PdMo in Pmma, +4.5% biaxial strain in the (100) plane, other dimensions held; r2SCAN; avg. NN distance rNN: 2.764 Å; shortest Pd nearest-neighbour distance: 2.795 Å; largest Pd–ligand distance in the first coordination shell: 3.000 Å
PbGa2PtSr in I4mm, at 10 GPa; MS0; average DOS within approximately ±0.2 eV of the Fermi level: 0.344 states/eV per atom
Zn3HgBe3S7 in R3m; r2SCAN; cell volume per atom: 18.1 Å3/atom
C10HgMn2O10 in P-1, +4.5% biaxial strain in the (010) plane; HSE06; theoretical E_gap: 3.68 eV
Co2FePtNi2 in P4mm; PBEsol (remark: doubtful); n at 589 nm: 2.782; imaginary part of the refractive index at 589 nm: 4.589
CrSBr in C2/m; HSE06 (remark: doubtful); hole eff. mass (directional harmonic avg.): 1.255 m_e
AgNi5Se in P4/mmm; PBEsol; formation energy from the elements: 0.08 eV atom⁻¹
W2Ta3Ni in P4/mmm; PBEsol (remark: without LO-TO splitting); highest optical phonon frequency at Γ: 193 1/cm
Zn4AuCdCa2 in Pm; r2SCAN; a: 4.624 Å; b-axis length: 6.762 Å; unit cell dimension c: 5.643 Å; density: 6.714 g cm⁻³; avg. NN distance rNN: 2.727 Å; interaxial angle β in the conventional cell: 114.1 deg
VAu4 in C2/m, +1% biaxial strain in the (100) plane; MACE-MPA-0 (machine-learned potential); strain energy Es: 1.471 meV/atom; half-trace of the in-plane stress tensor (compression negative): 1.332 GPa
Si6CSn4Ge in P1, -0.5% biaxial strain in the (010) plane; LDA; average DOS within approximately ±0.4 eV of the Fermi level: 0.082 states/eV per atom; strain energy Es: 0.593 meV/atom; half-trace of the in-plane stress tensor (compression negative): -0.902 GPa
Al2FeNb6 in P-62m; PET-OMat-S (machine-learned potential); bulk modulus B: 166 GPa
Rh2PuSi2 in I4/mmm, +2% biaxial strain in the (100) plane; HSE06 (remark: not the ground state); magnetic moment: 1.08 μB/atom
CuGePS in R3m, +4.5% shear strain between [0001] and [1-100]; PET-OMAD-S (machine-learned potential); strain energy Es: 3.909 meV/atom; τ_shear: 1.481 GPa
Ag8Fe in I4/mmm; SevenNet-l3i5 (machine-learned potential) (remark: not the ground state; without LO-TO splitting); highest optical phonon frequency at Γ: 161 1/cm
MnFe3CoNi in Amm2; PBEsol; density: 8.680 g cm⁻³; avg. NN distance rNN: 2.399 Å; a: 2.842 Å; b-axis length: 3.923 Å; unit cell dimension c: 11.67 Å; average nearest-neighbor distance at the 12-coordinate Co site: 2.525 Å